Calculated properties

formula & symmetry & system & theory & remark & result \\
\hline
monoclinic Li$_5$SbO$_5$ & C2/m, #12 & - & r2SCAN meta-GGA & - & average Li Bader charge 0.89 e; average Sb Bader charge 3.07 e; average O Bader charge -1.51 e \\
trigonal Zr$_2$S$_3$ & P-31c, #163 & - & HSE06 hybrid DFT & - & calculated E$_{gap}$ 0.00 eV \\
MoCrAl2B2 & Amm2 & - & r2SCAN meta-GGA & metallic, and in good metals electrons carry most of the heat & ratio of bulk modulus to shear modulus 1.40; P-wave velocity V$_P$ 8.57 km s⁻¹; shear-wave speed c$_s$ 5.18 km s⁻¹; average sound velocity 5.73 km s⁻¹; Debye temperature 769 K; κ$_{min}$ 2.1 W m⁻¹ K⁻¹ \\
tetragonal La$_4$Sr$_2$Sb$_3$N$_2$ & I4/mmm, #139 & - & r2SCAN+rVV10 & - & number of electrons in occupied 5p states per Sb atom 4.2; occupied Sb 5p band center relative to the Fermi level -2.17 eV; number of electrons in occupied 2p states per N atom 4.0; occupied N 2p band center relative to the Fermi level -2.51 eV \\
cubic SrBa$_4$Sb$_3$O$_{12}$ & Im-3m, #229 & - & r2SCAN meta-GGA & - & Fermi-level DOS projected onto Ba 5d orbitals (per eV per Ba atom) 0.003; Fermi-level DOS projected onto Sr 4d orbitals (per eV per Sr atom) 0.052; Fermi-level DOS projected onto Sb 5s orbitals (per eV per Sb atom) 0.27; Fermi-level DOS projected onto Sb 5p orbitals (per eV per Sb atom) 0.042; Fermi-level DOS projected onto O 2p orbitals (per eV per O atom) 0.080 \\
C10H12N2O5 & P21 & - & r2SCAN+rVV10 & - & hole effective mass at 3° from the a axis 6.0 m₀; hole effective mass along [010] 31 m₀ \\
orthorhombic FeLi$_3$F$_6$ & Pna2$_1$, #33 & - & HSE06 hybrid DFT & - & calculated E$_{gap}$ 5.29 eV \\
K2NaTlP2 & Ibam & - & r2SCAN+rVV10 shifted to the HSE06 gap & - & refractive index for 589 nm light polarised parallel to the a-axis 3.45; index of refraction for b-polarized light (589 nm) 3.43; refractive index along the c axis at 589 nm 3.65 \\
TiMnAs2 & P-3m1 & - & r2SCAN meta-GGA & - & colour parameter L* 75; CIE 1976 a* coordinate -1; CIELAB yellow-blue coordinate b* 5; CIELAB chroma C* 5 \\
trigonal TbPbKCl$_6$ & P-31c, #163 & - & r2SCAN+rVV10 & - & electron density-of-states effective mass 2.8 m₀; effective density of states in the conduction band at 300 K 1.1e+20 cm⁻³; gap to the next-higher conduction band 0.00 eV; effective mass (holes) 13 m₀; density of states effective mass of holes 16 m₀; effective density of states in the valence band at 300 K 1.6e+21 cm⁻³ \\
triclinic CuAg$_2$LiCl$_6$ & P1, #1 & - & r2SCAN+U & - & minimum Cu–Cl interatomic distance 2.27 Å; minimum Li–Cl interatomic distance 2.43 Å; minimum Ag–Cl interatomic distance 2.46 Å \\
tetragonal SnGa$_2$Sc & P4/mmm, #123 & 119Sn nuclear gamma resonance (NGR) spectrum & r2SCAN meta-GGA & - & Sn isomer shift relative to CaSnO$_3$ or SnO$_2$ 2.09 mm/s; quadrupole splitting ΔE$_Q$ of Sn -1.20 mm/s; Sn-site V$_{zz}$ 14.5 ×10²¹ V/m²; asymmetry parameter of the electric field gradient at Sn 0.00 \\
tetragonal RhRuCaC$_2$ & I-4m2, #119 & - & r2SCAN meta-GGA & - & calculated E$_{gap}$ 0.00 eV \\
K3IrF6 & P21/c & - & r2SCAN meta-GGA & - & average K Bader charge 0.90 e; average Ir Bader charge 1.70 e; average F Bader charge -0.73 e \\
tetragonal Zn$_6$TaZr & P4/mmm, #123 & - & r2SCAN meta-GGA & - & colour parameter L* 70; CIE 1976 a* coordinate 4; CIELAB yellow-blue coordinate b* -2; CIELAB chroma C* 4 \\
filled skutterudite Ru$_4$NdSb$_{12}$ & - & - & r2SCAN meta-GGA & - & ħω_p (intraband, unscreened) 1.76 eV; first (lowest) plasmon energy 16.26 eV; α$_s$ (opaque sample) 50 %; visible light transmittance of a 10 nm film 19 %; average interband ε₂ between 800 and 2500 nm 12 \\
monoclinic ScErO$_2$Te & P2$_1$/m, #11 & - & r2SCAN meta-GGA & - & electron effective mass at 11° from [10−1] 0.49 m₀; electron effective mass along [010] 1.1 m₀; electron effective mass at 18° from [101] 1.2 m₀ \\
Y2Rh4ZnGe3 & P-4m2 & - & r2SCAN meta-GGA & - & Y-site V$_{zz}$ 2.26 ×10²¹ V/m²; asymmetry parameter of the electric field gradient at Y 0.08; Zn-site V$_{zz}$ -0.39 ×10²¹ V/m²; asymmetry parameter of the electric field gradient at Zn 0.00; magnitude of the Zn quadrupole coupling constant 1.15 MHz; maximum zinc nuclear quadrupole resonance (NQR) frequency 0.344 MHz \\
monoclinic Zn$_3$Rh$_2$Sr$_4$ & C2/m, #12 & - & r2SCAN meta-GGA & - & absorptive part of the interband relative permittivity at 0.5 eV 66; absorptive part of the interband relative permittivity at 0.75 eV 36; absorptive part of the interband relative permittivity at 1 eV 25; absorptive part of the interband relative permittivity at 1.25 eV 21; absorptive part of the interband relative permittivity at 1.5 eV 13; absorptive part of the interband relative permittivity at 2 eV 9.5 \\
SrVSeO6 & P-31c & - & r2SCAN meta-GGA & - & bulk modulus 113 GPa \\
hexagonal Ni$_6$BAs$_2$ & P-62m, #189 & - & r2SCAN meta-GGA & - & average Ni Bader charge 0.14 e; average B Bader charge -0.28 e; average As Bader charge -0.27 e \\
monoclinic Pd$_2$CoSe$_6$ & C2/m, #12 & - & r2SCAN+rVV10 & - & absorptive part of the interband relative permittivity at 3 eV 13; absorptive part of the interband relative permittivity at 5 eV 4.6 \\
orthorhombic Rb$_3$AsO$_4$ & Pnma, #62 & - & r2SCAN meta-GGA & - & hole effective mass along [010] 7.4 m₀ \\
monoclinic CrY$_2$K$_3$Se$_6$ & C2/m, #12 & - & r2SCAN+rVV10 & - & depth of the opposite-spin VBM below the overall VBM 0.05 eV; opposite-spin CBM relative to the overall CBM 0.57 eV \\